When Pt$_\text{i}$ in wurtzite cadmium selenide is calculated with r2SCAN+rVV10 with HSE06 band edges (remark: a lower state may be missing; such peaks were too low in GaN), the emission peak if radiative (electron capture at charge +1) is 0.52 eV.

When Bi on Ga's site in GaAlSb2 [P-4m2] (an ordered alloy) is calculated with r2SCAN+rVV10 with HSE06 band edges (remark: such peaks were too low in GaN), the emission peak if radiative (electron capture at charge +1) is 0.50 eV.

When Rh$_\text{Al}$ in YAG (YAG) [Ia-3d] (at the 16a Wyckoff position with 6 O nearest neighbours, average distance 1.92 Å) is calculated with r2SCAN with HSE06 band edges (remark: such peaks were too low in GaN), the emission peak if radiative (electron capture at charge +1) is 3.33 eV.

When Pt$_\text{In}$ in AlInP$_{2}$ [P-4m2] is calculated with r2SCAN with HSE06 band edges (remark: such peaks were too low in GaN), the emission peak if radiative (electron capture at charge 0) is 0.95 eV.